{"formula": "AlN (aluminium nitride)", "sg": "No. 160", "case": "electrons", "xc": "r2SCAN with spin–orbit coupling", "thermopower at 600 K for a doping level of 1e+18 cm⁻³ [uV/K]": -583, "thermopower at 600 K for a doping level of 1e+19 cm⁻³ [uV/K]": -386, "thermopower at 600 K for a doping level of 1e+20 cm⁻³ [uV/K]": -197, "thermopower at 600 K for a doping level of 1e+21 cm⁻³ [uV/K]": -57}
{"formula": "Mn2PS6", "sg": "P-31m", "xc": "r2SCAN+rVV10", "closest P–S contact distance [Å]": 2.27, "closest Mn–S contact distance [Å]": 2.32}
{"formula": "Li6Nb2O7", "sg": "No. 2", "case": "holes", "xc": "HSE06 with spin–orbit coupling", "thermopower at room temperature for a doping level of 1e+18 cm⁻³ [uV/K]": 664, "thermopower at room temperature for a doping level of 1e+19 cm⁻³ [uV/K]": 466, "thermopower at room temperature for a doping level of 1e+20 cm⁻³ [uV/K]": 269, "thermopower at room temperature for a doping level of 1e+21 cm⁻³ [uV/K]": 90}
{"formula": "CaMgP2O7 (calcium magnesium diphosphate)", "sg": "No. 2", "xc": "DFT-r2SCAN", "rate of change of the top mode's frequency with pressure [cm-1/GPa]": 6.8, "Grüneisen parameter of the highest-frequency mode": 0.41, "K [GPa]": 72}
{"formula": "BiO4Sc", "sg": "No. 13", "xc": "r2SCAN with spin–orbit coupling", "intrinsic conductivity normalised by the scattering time τ along the axis of highest σ at 900 K [×10¹⁸ per Ω m s]": 0.00084, "undoped electrical conductivity over relaxation time along the second principal axis at 900 K [×10¹⁸ per Ω m s]": 0.00083, "undoped conductivity-to-relaxation-time ratio in the third most conductive principal direction at 900 K [×10¹⁸ per Ω m s]": 0.00039}
{"formula": "orthorhombic perovskite sodium uranate(V)", "xc": "r2SCAN+U and HSE06", "frequency ω of the strongest infrared-active mode [1/cm]": 435, "maximum IR mode intensity [km/mol]": 1780, "ΣI_IR [km/mol]": 6380, "max. polar LO freq. [1/cm]": 738}
{"formula": "h-Al2Ti", "case": "at 600 kelvin", "xc": "DFT-r2SCAN", "wavenumber below which vibrational modes carry 50% of the heat current [1/cm]": 176, "wavenumber below which vibrational modes carry 90% of the heat current [1/cm]": 274}
{"formula": "BaBiAlS4", "sg": "P21/m", "case": "holes", "xc": "HSE06 with spin–orbit coupling", "thermopower at 900 K for a doping level of 1e+18 cm⁻³ [uV/K]": 780, "thermopower at 900 K for a doping level of 1e+19 cm⁻³ [uV/K]": 582, "thermopower at 900 K for a doping level of 1e+20 cm⁻³ [uV/K]": 384, "thermopower at 900 K for a doping level of 1e+21 cm⁻³ [uV/K]": 190}